As2Te3 (arsenic telluride) [R3c, rhombohedral], (11-20) face by r2SCAN+D4 => surface energy σ 0.39 J/m2
Tl2Re3Cl18 [P1, triclinic], (110) face by r2SCAN+rVV10 (remark: may be polar) => surface energy σ 0.14 J/m2
B6P [R-3m], (10-11) surface by r²SCAN => surface energy σ 2.65 J/m2
CaMnO3 (calcium manganite) [Cmcm, orthorhombic], (131) face by r²SCAN => surface energy σ 1.26 J/m2
Sr3As2 (strontium arsenide) [R-3c, rhombohedral], (11-20) face by r²SCAN => surface energy σ 0.66 J/m2
NbNiSi [Cmcm, orthorhombic], (010) face by r²SCAN => surface energy σ 2.52 J/m2
Re3HSe4 [Cmcm, orthorhombic], (221) face by r2SCAN+rVV10 => surface energy σ 0.48 J/m2
B2S3 [I213], (310) surface by r²SCAN (remark: may be polar) => surface energy σ 0.18 J/m2
ThCo2 [I41/amd], (105) surface by r²SCAN => surface energy σ 1.65 J/m2
Bi2FeO5 [P1, triclinic], (1-10) face by r²SCAN => surface energy σ 0.40 J/m2
Ni4Pd [I4/m, tetragonal], (101) face by r2SCAN+rVV10 => surface energy σ 2.66 J/m2
CuAl2-type dichromium boride, (111) face, spin-paired calculation by r²SCAN => surface energy σ 3.92 J/m2
Cu3Ga5P2Se6 [I-43m], (211) surface by r2SCAN+rVV10 (remark: may be polar) => surface energy σ 0.92 J/m2
BaMn4N3 [P4/mmm, tetragonal], (001) face by r²SCAN (remark: perhaps lowered by a distortion) => surface energy σ 0.68 J/m2
Fe2Ge [Pbcm, orthorhombic], (001) face by r2SCAN+rVV10 (remark: perhaps lowered by a distortion) => surface energy σ 1.50 J/m2
NaCdBi [Pnma, orthorhombic], (011) face by r2SCAN+rVV10 => surface energy σ 0.48 J/m2
Ba2AuSb [Fm-3m, cubic], (331) face by r2SCAN+rVV10 => surface energy σ 0.62 J/m2
Li2TaO3(OH) [I-4, tetragonal], (301) face by r²SCAN => surface energy σ 0.65 J/m2
ScBe4C2N [R3m, rhombohedral], (0001) face by r²SCAN (remark: may be polar) => surface energy σ 1.74 J/m2
MnFeF5 [C2/c, monoclinic], (10-1) face by r2SCAN+U => surface energy σ 0.45 J/m2
B8O3S6 [P321, trigonal], (10-10) face by r2SCAN+rVV10 => surface energy σ 1.03 J/m2
Ti4Nb3Sn [Im-3m, cubic], (310) face by r²SCAN => surface energy σ 2.08 J/m2
KC12(PF6) [P-1, triclinic], (012) face by r2SCAN+rVV10 (remark: perhaps lowered by a distortion) => surface energy σ 1.81 J/m2
NaY3Fe4Sn12 [Pm-3n], (111) surface by r²SCAN => surface energy σ 0.78 J/m2